Calculated properties

With ωB97X-D3(BJ), we obtain for gaseous GeH3(OH)⁻ (doublet, anion of: hydroxygermane) (remark: the ion is at best metastable) a vibrational zero-point energy of 0.876 eV, a minimum harmonic frequency ω_min of 197 cm⁻¹ and a highest vibrational frequency in the harmonic approximation of 3842 cm⁻¹.
Calculations on gaseous SiF4(NH3) (name: amminetetrafluorosilicon) with ωB97X-D3(BJ) yield a vibrational zero-point energy of 1.422 eV.
With ωB97X-D3(BJ), we obtain for gaseous GaF3⁻ (doublet, anion of: gallium trifluoride) a vibrational zero-point energy of 0.140 eV.
Calculations on gaseous InMe2(OPh)⁻ (doublet, anion of: dimethyl(phenoxo)indium) with ωB97X-D3(BJ) yield a vibrational zero-point energy of 4.448 eV.
Calculations on gaseous SiMe2Ph (name: dimethyl(phenyl)silicon) with ωB97X-D3(BJ) yield a vibrational zero-point energy of 4.512 eV.
With ωB97X-D3(BJ), we obtain for gaseous TaCl4(OtBu) (name: (tert-butoxo)tetrachlorotantalum) a vibrational zero-point energy of 3.590 eV.
Calculations on gaseous FeS (name: iron monosulfide) with ωB97X-D3(BJ) yield a vibrational zero-point energy of 0.035 eV and a harm. freq. of 558 cm⁻¹.
Calculations on gaseous HfCl3(OPh)⁻ (doublet, anion of: trichloro(phenoxo)hafnium) with ωB97X-D3(BJ) yield a vibrational zero-point energy of 2.658 eV.
With ωB97X-D3(BJ), we obtain for gaseous OsO2Cl (name: chlorodioxoosmium) a vibrational zero-point energy of 0.199 eV.
With ωB97X-D3(BJ), we obtain for gaseous SiHEt2⁻ (singlet, anion of: diethylhydridosilicon) a vibrational zero-point energy of 3.739 eV.
Calculations on gaseous AlH2(OMe) (name: dihydrido(methoxo)aluminium) with ωB97X-D3(BJ) yield a vibrational zero-point energy of 1.516 eV, a minimum harmonic frequency ω_min of 118 cm⁻¹ and a highest vibrational frequency in the harmonic approximation of 3103 cm⁻¹.
With ωB97X-D3(BJ), we obtain for gaseous GeMe2 (name: dimethylgermanium) (remark: a structure keeps a stray imaginary mode) a vibrational zero-point energy of 1.928 eV.
With ωB97X-D3(BJ), we obtain for gaseous CNMe⁺ (doublet, cation of: methyl isocyanide) a vibrational zero-point energy of 1.245 eV, a minimum harmonic frequency ω_min of 331 cm⁻¹ and a highest vibrational frequency in the harmonic approximation of 3204 cm⁻¹.
Calculations on gaseous WCl5(PMe3) (name: pentachloro(trimethylphosphine)tungsten) with ωB97X-D3(BJ) yield a vibrational zero-point energy of 3.351 eV.
With ωB97X-D3(BJ), we obtain for gaseous Hf(NH2)⁺ (singlet, cation of: amidohafnium) a vibrational zero-point energy of 0.645 eV.
Calculations on gaseous Ru(EtCp)(CO)⁻ (triplet, anion of: carbonyl(ethylcyclopentadienyl)ruthenium) with ωB97X-D3(BJ) yield a vibrational zero-point energy of 4.015 eV.
Calculations on gaseous n-Si4H10⁻ (doublet, anion of: tetrasilane) with ωB97X-D3(BJ) yield a vibrational zero-point energy of 2.196 eV.
Calculations on gaseous Ga(OH)⁺ (doublet, cation of: hydroxogallium) with ωB97X-D3(BJ) yield a vibrational zero-point energy of 0.323 eV.
Calculations on gaseous IrF3(OH) (name: trifluoro(hydroxo)iridium) with ωB97X-D3(BJ) yield a vibrational zero-point energy of 0.563 eV, a minimum harmonic frequency ω_min of 141 cm⁻¹ and a highest vibrational frequency in the harmonic approximation of 3819 cm⁻¹.
Calculations on gaseous SiI(NMe2)⁻ (doublet, anion of: (dimethylamido)iodosilicon) with ωB97X-D3(BJ) yield a vibrational zero-point energy of 2.256 eV.
With ωB97X-D3(BJ), we obtain for gaseous Ga(AsH3)⁻ (triplet, anion of: (arsine)gallium) a vibrational zero-point energy of 0.594 eV, a minimum harmonic frequency ω_min of 129 cm⁻¹ and a highest vibrational frequency in the harmonic approximation of 2101 cm⁻¹.
Calculations on gaseous PbBr3 (name: lead tribromide) with ωB97X-D3(BJ) yield a vibrational zero-point energy of 0.051 eV.
Calculations on gaseous SiMe2(iBu)⁺ (singlet, cation of: isobutyldimethylsilicon) with ωB97X-D3(BJ) yield a vibrational zero-point energy of 5.353 eV.
Calculations on gaseous SiI(NMe2)3⁻ (doublet, anion of: tris(dimethylamino)iodosilane) with ωB97X-D3(BJ) (remark: the ion is at best metastable) yield a vibrational zero-point energy of 6.770 eV.
With ωB97X-D3(BJ), we obtain for gaseous TaI3 (name: tantalum triiodide) (remark: a ground state's spin is unsure) a vibrational zero-point energy of 0.047 eV.
Calculations on gaseous PCl2(NHtBu) (name: (tert-butylamino)dichlorophosphine) with ωB97X-D3(BJ) yield a vibrational zero-point energy of 3.912 eV.
With ωB97X-D3(BJ), we obtain for gaseous MoH(CO)2⁻ (triplet, anion of: dicarbonylhydridomolybdenum) (remark: a ground state's spin is unsure) a vibrational zero-point energy of 0.551 eV, a minimum harmonic frequency ω_min of 119 cm⁻¹ and a highest vibrational frequency in the harmonic approximation of 1936 cm⁻¹.
Calculations on gaseous InHBr⁺ (singlet, cation of: bromohydridoindium) with ωB97X-D3(BJ) yield a vibrational zero-point energy of 0.202 eV.
With ωB97X-D3(BJ), we obtain for gaseous GeMe2F⁻ (singlet, anion of: fluorodimethylgermanium) a vibrational zero-point energy of 1.978 eV.
Calculations on gaseous La(NH2) (name: amidolanthanum) with ωB97X-D3(BJ) yield a vibrational zero-point energy of 0.618 eV.
With ωB97X-D3(BJ), we obtain for gaseous W(NO)⁻ (triplet, anion of: nitrosyltungsten) (remark: a ground state's spin is unsure) a vibrational zero-point energy of 0.177 eV.
With ωB97X-D3(BJ), we obtain for gaseous W(C2H4)(CO)4 (name: tetracarbonyl(ethylene)tungsten) a vibrational zero-point energy of 2.366 eV.